Calculated properties

r2SCAN+U gives Mg6CoMnO8 [P4/mmm, #123] an ab-plane effective electron mass of 46 m0 and an effective electron mass in the c direction of 49 m0.

r2SCAN+rVV10 gives LaZn3As3 [P63/m] an ab-plane effective electron mass of 0.86 m0 and an effective electron mass in the c direction of 0.37 m0.

r2SCAN+rVV10 gives BiCdI [P21/m, #11] an electron effective mass along b of 0.14 m0, an effective electron mass at 20° to the [101] direction of 0.23 m0 and an effective electron mass at 13° to the [10−1] direction of 0.37 m0.

r2SCAN predicts that NaAg3O2 [Ibam, #72] has an effective electron mass in the c direction of 0.84 m0, an electron effective mass along b of 1.1 m0 and a conduction-band effective mass along a of 1.3 m0.

r2SCAN predicts that LiLa4CuO8 [Cmmm, #65] has an effective electron mass in the c direction of 1.9 m0 and a conduction-band effective mass along a of 2.1 m0.

r2SCAN gives sodium monosilicide [C2/c, #15] an effective electron mass at 8° to the [10−1] direction of 0.34 m0, an electron effective mass along b of 0.50 m0 and an effective electron mass at 14° to the [101] direction of 0.55 m0.

r2SCAN+rVV10 predicts that LaBiS3 [P21/c] has an effective electron mass along c* of 1.1 m0, an electron effective mass along b of 1.3 m0 and a conduction-band effective mass along a of 1.4 m0.

r2SCAN+rVV10 gives Bi4(P2Se6)3 [P-1, #2] an electron effective mass at 7° from the b axis of 0.69 m0, an electron mass in a direction 7° away from the perpendicular to the b–c plane of 1.0 m0 and an effective electron mass along c* of 2.5 m0.